Computed values

Ti substituting for Al at the Σ3 (112)[11̄0] symmetric tilt grain boundary in IrAl with the CsCl structure, 1 solute atom per 0.88 nm² | PBEsol (remark: not checked against measurements) | energy of the solute at its most stable segregation site minus that on a substitutional site in bulk IrAl: -0.30 eV
Al substituting for Ir at the metastable form of the coincidence interface of IrAl(110) with O-terminated α-quartz SiO2(0001), substituting on the most compressed Ir site, one antisite atom per 1.27 nm², matched at 10:6 surface cells, rotated by 0°, SiO2 strained by 1.4% and -0.6% | r2SCAN (remark: not checked against measurements; an idealized interface, with no sites tried inside the SiO2; the partner has distorted; the clean interface may be only metastable; the host has moments that may be an artifact) | solute segregation energy, referenced to a substitutional site in bulk IrAl (negative values favour segregation): -1.93 eV